Calculations on the (0001) surface plane of beta-Si3N4 (7.3 Å thin film) with WC yield a VBM depth below vacuum of 5.71 eV.

Calculations on the (110) surface of rock-salt PbTe (Fm-3m) (13.7 Å film) with GGA-PBE yield a VBM depth below vacuum of 4.50 eV. As measured, PbTe (Fm-3m) has an ionisation energy of 5 eV (photoemission threshold).

With HSE06@PBE, we obtain for an ultrathin sheet of MoSeTe (R3m) (number of layers: 1) (remark: doubtful) a VBM depth below vacuum of 4.88 eV.

Calculations on an ultrathin sheet of Bi2Te3 with SCAN yield a VBM depth below vacuum of 5.54 eV.

With AM05, we obtain for the (10-10) surface plane of 4H-SiC (hydrogen-terminated film, 10.7 Å thick) a VBM depth below vacuum of 4.90 eV.

With rVV10, we obtain for an ultrathin sheet of MoTe4Br (P-1) (2-layer-thick film) a VBM depth below vacuum of 5.12 eV.

Calculations on the (110) surface plane of Li4C2PN3 (Amm2) (8.0 Å thin film) with HSE06@PBE yield a VBM depth below vacuum of 5.48 eV.

Calculations on the (010) surface plane of Ca2SnO4 (Pbam) (14.5 Å thin film) with PW91 yield a VBM depth below vacuum of 5.14 eV.

Calculations on the (11-20) surface plane of ordered In0.5Ga0.5As0.5P0.5 (P3m1) (8.3 Å thin film) with DFT-LDA yield a VBM depth below vacuum of 5.48 eV.

With r²SCAN, we obtain for a (110) film of GaBi (about 9 Å thick, with Sb for the outermost Bi) a VBM depth below vacuum of 4.61 eV.

With GGA-PBE, we obtain for the (001) surface plane of CaMgSi (Pnma) (8.2 Å thin film) a VBM depth below vacuum of 2.70 eV.

With GGA-PBE, we obtain for the (11-20) surface plane of ordered Ga0.5In0.5As0.5Sb0.5 (R3m) (6.5 Å thin film) a VBM depth below vacuum of 4.65 eV.

With r²SCAN, we obtain for the (11-20) surface plane of Pb3Sn2SSe4 (R3m) (8.5 Å thin film) a VBM depth below vacuum of 4.57 eV.

With revPBE, we obtain for the (11-20) surface plane of ordered InP0.5As0.5 (P3m1) (6.3 Å thin film) a VBM depth below vacuum of 5.15 eV.

With PBEsol+D3, we obtain for the (001) surface plane of CsGaS2-mC16 (C2/c) (16.6 Å thin film) a VBM depth below vacuum of 4.99 eV.

Calculations on the (010) surface plane of In2GaAsP2 (Cc) (6.2 Å thin film) with r²SCAN+D3(BJ) yield a VBM depth below vacuum of 5.44 eV.

With PBE+D3(BJ), we obtain for an ultrathin sheet of W2MoS6 (Cm) (2-layer-thick film) (remark: doubtful) a VBM depth below vacuum of 5.24 eV.

Calculations on the (10-10) surface plane of wurtzite GaAs (P63mc) (14.1 Å thin film) with HSE06@PBE yield a VBM depth below vacuum of 5.24 eV. Experiment gives GaAs (F-43m) an ionisation energy of 5.5 eV (sum of gap and electron affinity).

Calculations on the (11-20) surface plane of ordered Ga0.5Al0.5As (R3m) (4.0 Å thin film) with HSE yield a VBM depth below vacuum of 5.90 eV.

Calculations on the (11-20) surface of SrZn2Sb2 (P-3m1) (9.0 Å film) with r²SCAN yield a VBM depth below vacuum of 3.91 eV.

With PBE+D3(BJ), we obtain for an ultrathin sheet of FeOCl-type TiNBr (2-layer-thick film) a VBM depth below vacuum of 6.24 eV.

With rVV10, we obtain for an ultrathin sheet of ordered In0.5Ga0.5S0.5Se0.5 (P63mc) (4-layer-thick film) (remark: doubtful) a VBM depth below vacuum of 5.80 eV.

Calculations on the (010) surface plane of ordered Sn0.5Si0.5O2 (Cmmm) (6.4 Å thin film) with GGA-PBEsol yield a VBM depth below vacuum of 7.57 eV.

Calculations on the (110) surface plane of Sc2AlN3 (I4/mmm) (4.4 Å thin film) with rev-vdW-DF2 yield a VBM depth below vacuum of 3.82 eV.